Relaxed structures from a DFT study of these cases:
- C on Si's site with added F near the interface of SiO2 on the polar faces of 4H-SiC
- C on Si's site near the interface of SiO2 on the polar faces of 4H-SiC

They can include metastable forms and reference structures, such as a clean host or a free molecule. Learned potentials proposed many of the starting structures, and made any amorphous part.

A periodic cell (C92FH8O63Si119, charge -1), relaxed in r2SCAN:
283
Lattice="11.0972 0 0 -0.4268 11.089 0 -0.8096 0.6209 25.9901" pbc="T T T"
C 4.055 4.625 0.489
C 4.93 1.619 0.617
C 3.164 7.624 0.629
C 7.945 1.042 0.726
C 1.87 2.379 0.745
C 0.958 5.297 0.717
C 6.146 6.859 0.697
C 8.261 9.027 0.693
C 2.304 10.557 0.744
C 10.836 0.109 0.757
C 9.994 3.05 0.776
C 7.018 3.888 0.776
C 9.17 6.064 0.806
C 0.168 8.286 0.795
C 5.292 9.809 0.77
Si 3.617 2.888 1.206
Si 2.742 5.847 1.154
Si 6.58 2.171 1.339
Si 5.723 5.127 1.287
Si 7.84 7.32 1.342
Si 4.866 8.081 1.327
Si 1.882 8.816 1.331
Si 7.018 10.32 1.257
Si 4.021 11.038 1.343
Si 1.443 0.658 1.366
Si 0.588 3.575 1.372
Si 8.722 4.316 1.384
Si -0.24 6.582 1.425
Si 9.966 9.498 1.367
Si 9.617 1.364 1.483
C 3.599 2.894 3.145
C 2.728 5.839 3.117
C 1.444 0.668 3.249
C 6.572 2.151 3.228
C 5.707 5.11 3.189
C 7.855 7.317 3.227
C 4.858 8.07 3.212
C 1.882 8.803 3.221
C 7.013 10.312 3.183
C 4.013 11.034 3.226
C 9.578 1.389 3.321
C 0.594 3.607 3.254
C 8.714 4.356 3.259
C -0.244 6.569 3.281
C 9.977 9.52 3.251
Si 3.161 1.177 3.841
Si 5.285 3.384 3.832
Si 2.315 4.121 3.812
Si 7.415 5.593 3.85
Si 4.424 6.337 3.815
Si 1.472 7.071 3.844
Si 6.571 8.57 3.827
Si 6.147 0.43 3.851
Si 0.185 1.895 3.915
Si 8.275 2.633 3.887
Si 10.422 4.843 3.89
Si 9.56 7.803 3.881
Si 3.582 9.307 3.852
Si 0.596 10.026 3.869
Si 8.704 10.753 3.891
C 6.138 0.421 5.745
C 3.152 1.174 5.743
C 5.281 3.379 5.734
C 2.306 4.124 5.73
C 7.412 5.595 5.744
C 4.422 6.34 5.72
C 1.458 7.075 5.744
C 6.563 8.565 5.727
C 3.574 9.306 5.747
C 0.168 1.9 5.793
C 8.267 2.635 5.772
C 10.411 4.851 5.773
C 9.556 7.809 5.763
C 0.592 10.032 5.761
C 8.697 10.762 5.775
Si 1.45 0.67 6.397
Si 9.549 1.404 6.4
Si 6.554 2.142 6.38
Si 3.579 2.892 6.378
Si 0.601 3.629 6.397
Si 8.697 4.364 6.385
Si 5.698 5.105 6.357
Si 2.726 5.844 6.376
Si -0.254 6.58 6.38
Si 7.838 7.326 6.359
Si 4.851 8.068 6.352
Si 1.873 8.802 6.385
Si 9.984 9.536 6.391
Si 6.985 10.282 6.38
Si 4.001 11.031 6.379
C 5.689 5.104 8.242
C 7.831 7.334 8.237
C 4.844 8.069 8.241
C 1.442 0.674 8.279
C 9.541 1.406 8.28
C 6.547 2.137 8.266
C 3.572 2.887 8.272
C 0.593 3.632 8.284
C 8.692 4.366 8.267
C 2.713 5.848 8.27
C -0.263 6.587 8.262
C 1.864 8.804 8.276
C 9.981 9.543 8.271
C 6.977 10.286 8.265
C 3.992 11.031 8.272
Si 7.833 0.917 8.918
Si 4.844 1.66 8.939
Si 1.871 2.398 8.928
Si 9.98 3.127 8.915
Si 6.969 3.863 8.87
Si 3.981 4.61 8.906
Si 1.006 5.358 8.928
Si 9.117 6.108 8.868
Si 6.12 6.832 8.853
Si 3.145 7.572 8.902
Si 0.156 8.305 8.915
Si 8.267 9.06 8.875
Si 5.265 9.795 8.888
Si 2.287 10.534 8.922
Si -0.694 11.272 8.916
C 6.953 3.856 10.733
C 9.096 6.124 10.746
C 6.109 6.835 10.733
C 7.828 0.91 10.829
C 1.869 2.405 10.814
C 9.97 3.125 10.804
C 3.968 4.615 10.8
C 0.994 5.366 10.829
C 3.145 7.58 10.808
C 0.148 8.299 10.808
C 8.263 9.07 10.758
C 5.26 9.794 10.783
C 2.277 10.54 10.807
C -0.7 11.273 10.794
C 4.842 1.66 10.862
Si 8.658 4.381 11.309
Si 7.804 7.356 11.317
Si 5.689 5.094 11.351
Si 4.859 8.072 11.38
Si 1.855 8.817 11.432
Si 9.982 9.554 11.416
Si 6.967 10.263 11.389
Si 1.416 0.697 11.476
Si 9.548 1.391 11.481
Si 6.568 2.155 11.477
Si 3.552 2.903 11.503
Si 0.587 3.623 11.466
Si 2.708 5.863 11.462
Si -0.313 6.574 11.463
Si 3.971 11.011 11.473
C 8.6 4.456 13.102
C 5.697 5.091 13.198
C 7.621 7.515 13.238
C 1.39 0.724 13.321
C 0.603 3.658 13.321
C 1.869 8.812 13.293
C 9.986 9.546 13.29
C 6.895 10.038 13.339
C 9.482 1.334 13.362
C 6.598 2.132 13.392
C 2.741 5.925 13.363
C -0.401 6.565 13.379
C 5.066 8.125 13.352
C 6.527 8.561 13.433
C 3.968 10.995 13.382
C 3.56 2.929 13.456
Si 7.362 5.664 13.738
Si 5.328 3.397 13.949
Si 10.258 4.724 13.942
Si 4.53 6.339 13.909
Si 1.351 7.121 13.934
Si 9.439 7.875 13.894
Si 0.6 10.086 13.908
Si 6.098 0.38 13.973
Si 3.085 1.158 13.961
Si 8.388 2.765 13.978
Si 2.235 4.213 14.018
Si 3.571 9.245 14.017
Si 8.659 10.682 13.95
Si -0.029 2.064 14.247
C 9.729 3.385 15.179
F 7.493 5.673 15.332
H 1.226 7.195 15.385
O 4.778 6.168 15.519
O 9.2 7.94 15.488
O 6.061 0.473 15.576
O 3.002 0.976 15.593
O 5.575 3.659 15.55
O 1.989 4.465 15.639
O 3.38 8.892 15.606
O 0.699 10.149 15.556
O 8.594 10.482 15.577
O 0.482 1.568 15.794
Si 1.602 0.467 16.263
H 9.784 3.424 16.258
Si 8.39 9.052 16.396
Si 5.248 4.939 16.502
O 6.858 8.694 16.644
Si 6.286 0.883 17.125
Si 2.45 5.099 17.075
O 2.51 6.71 17.058
Si 3.201 8.19 17.1
H 10.491 1.595 17.17
O 7.512 1.935 17.255
O 3.931 4.53 17.355
O 4.949 1.634 17.68
O 6.303 5.275 17.665
O 4.67 8.118 17.697
O 9.188 9.008 17.81
O 6.203 10.649 17.93
O 1.352 11.431 17.855
O 10.033 1.42 18.009
O 2.174 9.026 18.033
Si 5.953 9.022 18.224
O 1.571 4.541 18.316
Si 8.667 2.172 18.364
O 8.891 3.782 18.488
O 9.16 6.469 18.687
Si 8.65 7.994 18.967
Si 1.642 10.248 18.954
O 7.053 8.116 19.075
Si 4.648 2.235 19.157
O 3.075 2.585 19.341
Si 5.963 5.071 19.27
Si 8.83 5.082 19.449
O 5.518 3.536 19.507
Si 1.955 3.687 19.654
O 5.105 9.48 19.689
O 0.253 10.008 19.744
O 8.173 1.529 19.774
H 4.953 6.005 19.758
O 7.351 5.237 20.088
O 2.732 10.56 20.111
O 5.126 1.103 20.193
O 0.604 2.975 20.201
O 9.301 8.474 20.363
Si 4.34 10.623 20.457
O 9.876 4.847 20.661
O 2.466 4.681 20.867
Si -0.871 9.692 20.851
Si 8.725 1.161 21.238
O 9.295 10.964 21.238
Si -0.448 3.575 21.288
O 9.616 2.433 21.734
O 1.069 6.711 21.777
O 4.744 10.533 22.054
O 7.44 0.945 22.226
Si 1.677 5.253 22.163
O -0.142 9.096 22.186
O 0.463 4.202 22.504
Si 0.216 7.651 22.78
Si 5.673 11.477 22.978
O 9.973 6.815 23.207
O 2.565 5.492 23.501
O 5.161 1.481 23.717
O 8.813 4.469 24.092
O 1.152 7.867 24.097
O 4.179 3.684 24.223
O 9.733 2.035 24.326
O 5.097 5.989 24.313
O 3.937 8.185 24.275
O 6.676 8.248 24.283
O 2.37 10.11 24.325
O 8.717 10.364 24.337
O 6.173 10.671 24.293
O -0.011 11.264 24.326
O 2.612 1.592 24.361
Si 9.583 5.882 24.457
Si 3.705 5.155 24.592
Si 4.098 2.169 24.697
Si 5.32 7.515 24.816
Si 2.442 8.557 24.77
Si 7.31 9.677 24.824
Si 1.491 11.324 24.887
Si 9.619 11.63 24.879
Si 8.766 3.131 25.034
O 7.397 2.167 25.316
O -0.111 5.643 25.283
O 8.544 6.767 25.349
H 0.971 3.011 25.641
H 6.241 4.497 25.672
H -0.665 8.86 25.69
H 4.457 10.44 25.667

A periodic cell (C92FH8O63Si119, charge +1), relaxed in HSE06:
283
Lattice="11.0972 0 0 -0.4268 11.089 0 -0.8096 0.6209 25.9901" pbc="T T T"
C 4.057 4.632 0.512
C 3.163 7.62 0.63
C 7.965 1.044 0.748
C 4.936 1.633 0.663
C 0.969 5.298 0.737
C 6.153 6.859 0.711
C 8.271 9.029 0.712
C 10.851 0.112 0.782
C 1.887 2.38 0.778
C 10.015 3.049 0.809
C 7.034 3.889 0.792
C 9.185 6.066 0.818
C 0.181 8.287 0.819
C 5.306 9.815 0.794
C 2.318 10.559 0.775
Si 3.629 2.897 1.244
Si 2.751 5.849 1.18
Si 5.735 5.127 1.299
Si 4.874 8.082 1.336
Si 7.035 10.324 1.284
Si 1.459 0.66 1.392
Si 6.599 2.174 1.363
Si 0.607 3.577 1.4
Si 8.739 4.317 1.404
Si -0.226 6.582 1.449
Si 7.853 7.318 1.354
Si 1.895 8.815 1.35
Si 9.98 9.498 1.386
Si 4.036 11.041 1.37
Si 9.635 1.363 1.513
C 2.754 5.84 3.139
C 3.625 2.898 3.175
C 5.732 5.108 3.205
C 7.879 7.314 3.242
C 4.881 8.067 3.225
C 1.909 8.8 3.24
C 7.039 10.311 3.206
C 1.471 0.667 3.272
C 9.606 1.388 3.35
C 6.6 2.151 3.251
C 0.622 3.608 3.281
C 8.739 4.355 3.28
C -0.219 6.567 3.304
C 10.002 9.519 3.271
C 4.041 11.034 3.251
Si 5.315 3.385 3.848
Si 2.343 4.123 3.83
Si 4.454 6.335 3.828
Si 6.598 8.567 3.837
Si 6.176 0.43 3.867
Si 3.19 1.177 3.856
Si 0.214 1.894 3.93
Si 8.303 2.633 3.903
Si 10.448 4.841 3.905
Si 7.441 5.591 3.862
Si 1.499 7.068 3.858
Si 9.585 7.8 3.892
Si 3.611 9.304 3.864
Si 0.624 10.023 3.878
Si 8.732 10.751 3.907
C 2.345 4.121 5.749
C 4.464 6.334 5.738
C 6.603 8.559 5.742
C 6.18 0.422 5.763
C 3.193 1.171 5.757
C 0.207 1.896 5.809
C 8.305 2.634 5.792
C 5.322 3.378 5.753
C 10.446 4.846 5.792
C 7.45 5.591 5.761
C 1.495 7.067 5.761
C 9.592 7.803 5.778
C 3.616 9.301 5.759
C 0.633 10.026 5.772
C 8.735 10.759 5.792
Si 1.493 0.664 6.391
Si 9.588 1.401 6.401
Si 6.595 2.143 6.392
Si 3.621 2.888 6.38
Si 0.64 3.624 6.397
Si 8.733 4.361 6.393
Si 5.742 5.101 6.371
Si 2.769 5.841 6.381
Si -0.217 6.574 6.385
Si 7.878 7.319 6.369
Si 4.893 8.063 6.359
Si 1.917 8.794 6.382
Si 10.024 9.529 6.387
Si 7.024 10.278 6.385
Si 4.045 11.026 6.38
C 4.897 8.063 8.25
C 1.497 0.665 8.279
C 9.589 1.404 8.29
C 6.598 2.139 8.293
C 3.626 2.881 8.279
C 0.64 3.622 8.292
C 8.739 4.359 8.287
C 5.747 5.097 8.27
C 2.769 5.841 8.28
C -0.219 6.574 8.279
C 7.882 7.321 8.258
C 1.921 8.792 8.276
C 10.032 9.534 8.269
C 7.025 10.28 8.273
C 4.048 11.024 8.277
Si 7.882 0.909 8.914
Si 4.895 1.651 8.934
Si 1.928 2.392 8.906
Si 10.026 3.127 8.907
Si 7.029 3.863 8.898
Si 4.04 4.603 8.905
Si 1.066 5.348 8.91
Si 9.162 6.091 8.887
Si 6.169 6.832 8.869
Si 3.207 7.566 8.906
Si 0.214 8.297 8.892
Si 8.315 9.053 8.868
Si 5.318 9.783 8.894
Si 2.348 10.519 8.899
Si -0.642 11.262 8.884
C 8.323 9.065 10.744
C 7.888 0.904 10.831
C 1.939 2.393 10.803
C 10.031 3.121 10.823
C 7.035 3.856 10.801
C 4.038 4.604 10.806
C 1.067 5.344 10.818
C 9.15 6.092 10.795
C 6.167 6.834 10.751
C 3.221 7.572 10.818
C 0.218 8.287 10.787
C 5.319 9.786 10.789
C 2.35 10.519 10.787
C -0.633 11.263 10.767
C 4.898 1.649 10.871
Si 7.856 7.364 11.34
Si 1.501 0.665 11.383
Si 9.612 1.376 11.411
Si 0.661 3.607 11.416
Si 8.74 4.357 11.38
Si 5.748 5.109 11.364
Si 2.781 5.856 11.439
Si -0.232 6.564 11.399
Si 1.928 8.798 11.406
Si 10.04 9.537 11.361
Si 7.021 10.25 11.405
Si 6.618 2.136 11.459
Si 3.622 2.899 11.49
Si 4.935 8.075 11.451
Si 4.039 10.991 11.465
C 1.507 0.667 13.237
C 5.743 5.113 13.221
C 7.75 7.508 13.209
C 10.06 9.531 13.23
C 9.621 1.347 13.333
C 0.664 3.585 13.316
C 8.645 4.479 13.292
C 2.796 5.902 13.34
C -0.276 6.547 13.316
C 1.94 8.801 13.278
C 6.989 10.111 13.296
C 6.639 2.114 13.411
C 5.115 8.127 13.4
C 4.031 10.977 13.388
C 3.627 2.923 13.46
Si 10.464 4.785 13.82
Si 7.359 5.777 13.765
Si 9.545 7.832 13.8
C 6.677 8.592 13.8
Si 8.383 2.609 13.851
Si 4.558 6.368 13.919
Si 1.45 7.112 13.9
Si 0.661 10.038 13.865
Si 8.724 10.678 13.868
Si 3.183 1.145 13.953
Si 0.254 1.842 13.956
Si 5.383 3.425 13.97
Si 2.311 4.209 14.022
Si 3.637 9.218 14.038
Si 5.744 11.419 13.98
C 9.183 3.94 14.833
O 6.837 8.587 15.223
H 1.272 7.181 15.343
F 7.365 5.853 15.367
O 9.412 7.902 15.417
O 4.7 6.162 15.537
O 0.677 10.209 15.503
O 8.666 10.458 15.495
O 2.952 1.028 15.574
O 0.426 1.647 15.608
O 5.593 3.678 15.578
H 8.653 4.442 15.632
O 1.938 4.507 15.61
O 3.346 8.912 15.637
O 5.628 11.449 15.587
Si 8.287 8.941 15.974
Si 1.528 0.539 16.2
Si 5.178 4.948 16.514
H 10.387 1.799 17.086
Si 2.376 5.123 17.07
O 2.407 6.739 17.081
Si 3.063 8.229 17.106
Si 6.189 0.688 17.157
O 7.432 1.705 17.297
O 3.847 4.522 17.327
O 8.407 8.831 17.544
O 4.86 1.434 17.712
O 6.188 5.332 17.7
O 4.506 8.137 17.803
O 1.209 11.502 17.793
O 9.993 1.54 17.925
O 6 10.353 17.897
O 2.079 9.116 18.035
O 1.489 4.564 18.296
Si 8.573 2.138 18.36
O 8.649 3.764 18.437
O 8.863 6.448 18.666
Si 5.505 9.025 18.696
Si 8.268 7.939 18.884
Si 1.458 10.328 18.918
Si 4.524 2.191 19.113
O 2.968 2.589 19.246
O 6.679 8.021 19.162
Si 5.826 5.018 19.286
O 5.457 3.455 19.373
Si 8.645 5.037 19.446
Si 1.865 3.692 19.63
O 0.04 10.025 19.604
O 8.148 1.46 19.762
H 4.767 5.876 19.808
O 4.754 9.517 20.016
O 7.19 5.179 20.14
O 9.031 8.614 20.113
O 0.514 2.983 20.163
O 2.458 10.683 20.158
O 4.941 1.138 20.251
O 9.761 4.81 20.582
Si 4.004 10.767 20.681
Si 10.056 9.673 20.75
O 2.416 4.641 20.851
Si 8.652 1.148 21.261
Si -0.532 3.576 21.261
O 9.208 10.948 21.27
O 9.533 2.434 21.718
O 1.049 6.684 21.746
O -0.289 8.972 22.002
O 7.329 0.926 22.189
Si 1.642 5.23 22.157
O 4.481 10.703 22.226
O 0.391 4.209 22.453
Si 0.184 7.626 22.737
Si 5.611 11.528 23.064
O 9.974 6.778 23.218
O 2.521 5.475 23.497
O 5.23 1.572 23.854
O 1.14 7.943 24.013
O 8.834 4.46 24.135
O 4.119 3.699 24.244
O 9.761 2.033 24.34
O 5.064 5.994 24.321
O 3.929 8.184 24.282
O 6.674 8.243 24.305
O 6.159 10.643 24.286
O 2.627 1.586 24.39
O 2.385 10.122 24.356
O 8.707 10.38 24.359
O -0.001 11.245 24.356
Si 9.595 5.875 24.494
Si 3.668 5.172 24.606
Si 4.081 2.204 24.766
Si 5.311 7.513 24.831
Si 2.431 8.564 24.764
Si 7.309 9.674 24.844
Si 1.498 11.325 24.922
Si 9.631 11.629 24.907
Si 8.8 3.119 25.073
O -0.093 5.671 25.315
O 7.454 2.137 25.364
O 8.561 6.763 25.378
H 0.995 3.011 25.674
H 6.257 4.497 25.688
H -0.649 8.86 25.715
H 4.47 10.448 25.692

A periodic cell (C92FH8O63Si119, net moment 1 μB), relaxed in HSE06:
283
Lattice="11.0972 0 0 -0.4268 11.089 0 -0.8096 0.6209 25.9901" pbc="T T T"
C 4.053 4.635 0.506
C 3.158 7.623 0.622
C 7.961 1.047 0.74
C 4.931 1.636 0.656
C 0.965 5.301 0.729
C 6.149 6.863 0.703
C 8.268 9.032 0.706
C 10.846 0.115 0.774
C 1.883 2.383 0.769
C 10.011 3.053 0.8
C 7.029 3.892 0.783
C 9.181 6.069 0.809
C 0.177 8.291 0.81
C 5.301 9.818 0.787
C 2.313 10.563 0.767
Si 3.624 2.9 1.239
Si 2.746 5.852 1.175
Si 5.731 5.13 1.294
Si 7.849 7.322 1.35
Si 4.869 8.086 1.33
Si 1.89 8.819 1.345
Si 7.03 10.328 1.278
Si 1.455 0.664 1.387
Si 6.595 2.178 1.357
Si 0.603 3.58 1.395
Si 8.734 4.321 1.397
Si -0.23 6.585 1.442
Si 9.976 9.501 1.381
Si 4.031 11.045 1.366
Si 9.63 1.367 1.507
C 2.749 5.844 3.128
C 6.595 2.155 3.241
C 3.619 2.902 3.166
C 5.726 5.113 3.195
C 7.874 7.319 3.232
C 4.875 8.073 3.215
C 1.904 8.805 3.231
C 7.034 10.315 3.195
C 4.035 11.039 3.242
C 1.466 0.671 3.264
C 9.601 1.392 3.34
C 0.617 3.611 3.271
C 8.735 4.359 3.269
C -0.223 6.572 3.293
C 9.997 9.523 3.262
Si 5.31 3.389 3.844
Si 2.339 4.127 3.826
Si 4.447 6.341 3.822
Si 6.591 8.573 3.831
Si 6.171 0.433 3.861
Si 3.185 1.181 3.854
Si 0.209 1.899 3.927
Si 8.298 2.636 3.897
Si 10.443 4.846 3.898
Si 7.436 5.596 3.855
Si 1.495 7.073 3.852
Si 9.58 7.805 3.887
Si 3.606 9.309 3.861
Si 0.619 10.027 3.876
Si 8.726 10.755 3.902
C 5.315 3.382 5.742
C 2.341 4.126 5.738
C 7.444 5.597 5.746
C 4.456 6.342 5.725
C 1.492 7.075 5.747
C 6.595 8.567 5.729
C 6.173 0.425 5.751
C 3.187 1.176 5.751
C 0.202 1.901 5.8
C 8.299 2.638 5.778
C 10.442 4.851 5.777
C 9.587 7.81 5.766
C 3.609 9.308 5.752
C 0.627 10.031 5.766
C 8.729 10.762 5.781
Si 1.487 0.67 6.394
Si 9.582 1.405 6.396
Si 6.589 2.145 6.383
Si 3.616 2.894 6.381
Si 0.636 3.63 6.392
Si 8.728 4.366 6.383
Si 5.734 5.109 6.361
Si 2.764 5.847 6.378
Si -0.218 6.581 6.376
Si 7.87 7.328 6.358
Si 4.887 8.069 6.356
Si 1.911 8.8 6.383
Si 10.018 9.535 6.388
Si 7.018 10.283 6.383
Si 4.039 11.032 6.38
C 5.735 5.107 8.246
C 7.872 7.334 8.234
C 4.891 8.07 8.242
C 1.489 0.673 8.277
C 9.582 1.407 8.275
C 6.59 2.138 8.271
C 3.62 2.887 8.275
C 0.638 3.63 8.276
C 8.732 4.367 8.264
C 2.762 5.848 8.272
C -0.217 6.583 8.256
C 1.915 8.799 8.272
C 10.026 9.541 8.265
C 7.019 10.288 8.266
C 4.041 11.03 8.273
Si 7.877 0.918 8.916
Si 4.893 1.658 8.938
Si 1.919 2.401 8.912
Si 10.024 3.13 8.892
Si 7.011 3.865 8.868
Si 4.033 4.61 8.903
Si 1.058 5.354 8.911
Si 9.16 6.111 8.856
Si 6.165 6.837 8.862
Si 3.201 7.572 8.906
Si 0.207 8.302 8.897
Si 8.308 9.059 8.868
Si 5.314 9.789 8.895
Si 2.342 10.526 8.902
Si -0.651 11.271 8.892
C 7.004 3.856 10.738
C 9.151 6.125 10.727
C 6.164 6.837 10.739
C 8.316 9.072 10.74
C 7.883 0.913 10.827
C 1.924 2.405 10.805
C 10.023 3.131 10.782
C 4.03 4.611 10.798
C 1.06 5.351 10.813
C 3.217 7.576 10.813
C 0.211 8.291 10.788
C 5.316 9.791 10.785
C 2.344 10.526 10.786
C -0.646 11.277 10.772
C 4.899 1.656 10.87
Si 8.711 4.391 11.277
Si 7.859 7.362 11.334
Si 1.491 0.674 11.389
Si 9.6 1.406 11.434
Si 0.633 3.619 11.435
Si 5.748 5.106 11.354
Si 2.773 5.858 11.441
Si -0.249 6.559 11.412
Si 4.935 8.077 11.446
Si 1.922 8.802 11.408
Si 10.033 9.546 11.367
Si 7.02 10.259 11.408
Si 6.627 2.155 11.477
Si 3.614 2.904 11.489
Si 4.038 10.999 11.465
C 8.662 4.453 13.078
C 1.503 0.669 13.242
C 5.763 5.102 13.213
C 7.758 7.478 13.208
C 10.053 9.541 13.234
C 0.629 3.602 13.335
C 2.8 5.9 13.341
C -0.296 6.52 13.322
C 1.938 8.795 13.277
C 6.993 10.108 13.296
C 9.602 1.387 13.355
C 6.672 2.135 13.426
C 3.618 2.925 13.449
C 5.12 8.121 13.391
C 4.039 10.981 13.385
Si 7.439 5.688 13.732
Si 9.55 7.823 13.794
C 6.684 8.573 13.791
Si 3.183 1.148 13.943
Si 8.446 2.787 13.94
Si 10.31 4.726 13.901
Si 4.582 6.358 13.908
Si 1.429 7.095 13.889
Si 0.659 10.036 13.86
Si 8.721 10.71 13.872
Si 6.189 0.355 13.971
Si 0.239 1.854 13.962
Si 5.387 3.414 13.957
Si 2.286 4.206 14.011
Si 3.642 9.217 14.026
O 6.843 8.561 15.218
C 9.471 3.71 15.286
F 7.515 5.667 15.336
H 1.271 7.177 15.334
O 9.424 7.91 15.414
O 4.753 6.172 15.532
O 0.693 10.194 15.504
O 8.653 10.46 15.501
O 2.967 1.022 15.569
O 0.435 1.625 15.617
O 5.559 3.66 15.576
O 1.974 4.492 15.617
O 3.361 8.919 15.634
O 5.631 11.444 15.586
Si 8.29 8.935 15.96
Si 1.543 0.529 16.188
H 9.418 3.824 16.36
Si 5.202 4.946 16.501
Si 6.183 0.681 17.149
H 10.359 1.716 17.082
Si 2.397 5.126 17.06
O 2.416 6.743 17.071
Si 3.073 8.229 17.091
O 7.415 1.705 17.323
O 3.874 4.555 17.349
O 8.401 8.815 17.536
O 4.85 1.415 17.718
O 6.219 5.315 17.692
O 4.511 8.132 17.805
O 1.224 11.495 17.788
O 9.982 1.506 17.944
O 6.001 10.35 17.899
O 2.091 9.107 18.037
O 1.506 4.575 18.294
Si 8.565 2.109 18.379
O 8.659 3.732 18.503
O 8.862 6.435 18.686
Si 5.509 9.021 18.692
Si 8.268 7.931 18.875
Si 1.469 10.323 18.907
Si 4.524 2.185 19.11
O 2.968 2.585 19.249
O 6.682 8.018 19.17
Si 5.825 5.011 19.267
O 5.458 3.447 19.372
Si 8.635 5.031 19.474
Si 1.87 3.698 19.62
O 0.05 10.024 19.601
O 8.138 1.421 19.777
H 4.764 5.872 19.781
O 4.764 9.515 20.017
O 9.036 8.614 20.102
O 0.509 3.001 20.152
O 7.174 5.176 20.152
O 2.463 10.676 20.157
O 4.939 1.141 20.261
O 9.748 4.822 20.62
Si 10.064 9.668 20.74
Si 4.009 10.763 20.677
O 2.422 4.633 20.854
Si 8.658 1.133 21.269
Si -0.533 3.577 21.262
O 9.22 10.937 21.284
O 9.54 2.424 21.711
O 1.048 6.672 21.743
O -0.283 8.964 21.992
O 7.339 0.919 22.206
Si 1.644 5.221 22.155
O 4.485 10.698 22.225
O 0.397 4.197 22.458
Si 0.185 7.619 22.729
Si 5.609 11.526 23.063
O 9.971 6.777 23.211
O 2.519 5.474 23.496
O 5.225 1.572 23.848
O 1.14 7.938 24.005
O 8.83 4.46 24.126
O 4.12 3.701 24.239
O 9.756 2.035 24.333
O 5.06 5.998 24.314
O 3.925 8.188 24.275
O 6.67 8.245 24.298
O 2.376 10.123 24.347
O 6.151 10.644 24.292
O -0.006 11.248 24.349
O 2.623 1.587 24.381
O 8.701 10.384 24.353
Si 9.591 5.875 24.487
Si 3.667 5.173 24.605
Si 4.077 2.205 24.762
Si 5.307 7.517 24.826
Si 2.427 8.565 24.759
Si 7.305 9.676 24.842
Si 1.493 11.327 24.916
Si 9.626 11.632 24.902
Si 8.796 3.122 25.067
O -0.097 5.673 25.306
O 7.449 2.141 25.355
O 8.555 6.764 25.368
H 0.991 3.014 25.665
H 6.252 4.5 25.679
H -0.654 8.865 25.706
H 4.463 10.452 25.684
